Simulation summary

When a (201)-oriented As1 Ge2 Hg2 P3 surface (C2, no. 5) is calculated with r²SCAN, the VBM depth below vacuum is 5.11 eV.
When a (102)-oriented Ag1 In1 S4 Zn2 surface (I-42m, no. 121) is calculated with r2SCAN+rVV10, the VBM depth below vacuum is 5.97 eV.